First-principles data

compound & symmetry & case & theory & result \\
\hline
NbTa & Cmmm & lattice fixed to that of NbMo & r²SCAN & average nearest-neighbour interatomic distance 2.765 angstrom; ⟨d$_{NN}$⟩ (Ta site, 8-fold coordination) 2.787 angstrom \\
Ba$_{3}$Lu$_{4}$O$_{9}$ & R3 & +2.25% shear, axes [1$\bar{1}$00] and [0001] & r²SCAN & average nearest-neighbour interatomic distance 2.264 angstrom; shortest O–X distance (X in the first shell) 2.151 angstrom; longest center-to-vertex distance in the O coordination polyhedron 2.377 angstrom \\
zincblende cadmium(II) sulfide & F$\bar{4}$3m & +2% strain along the [001] axis, no transverse cell relaxation & r²SCAN & average nearest-neighbour interatomic distance 2.562 angstrom; shortest Cd–X distance (X in the first shell) 2.562 angstrom; longest center-to-vertex distance in the Cd coordination polyhedron 2.562 angstrom \\
IrCo7 & Fm-3m & on the lattice of IrRh7 & r²SCAN & average nearest-neighbour interatomic distance 2.691 angstrom; ⟨d$_{NN}$⟩ (Co site, 12-fold coordination) 2.691 angstrom \\
Cu2ZnSnSe4 & I-42m & -2.4% uniaxial strain along [110], other dimensions held & GGA-PBEsol & average nearest-neighbour interatomic distance 2.397 angstrom; shortest Sn–X distance (X in the first shell) 2.571 angstrom; longest center-to-vertex distance in the Sn coordination polyhedron 2.581 angstrom \\
Hf$_{2}$Zr$_{3}$Rh & R$\bar{3}$m & lattice fixed to that of Hf$_{2}$Ti$_{3}$Rh & r²SCAN & average nearest-neighbour interatomic distance 2.716 angstrom; ⟨d$_{NN}$⟩ (Zr site, 12-fold coordination) 2.906 angstrom \\
GaBrCl$_{2}$ & P1 & lattice fixed to that of InBrCl$_{2}$ & HSE06+D3 & average nearest-neighbour interatomic distance 2.449 angstrom; ⟨d$_{NN}$⟩ (Ga site, 6-fold coordination) 2.477 angstrom \\
ZrW$_{2}$Si$_{2}$ & P4/mbm & lattice fixed to that of ZrTa$_{2}$Si$_{2}$ & r²SCAN & average nearest-neighbour interatomic distance 2.611 angstrom; ⟨d$_{NN}$⟩ (W site, 6-fold coordination) 2.659 angstrom \\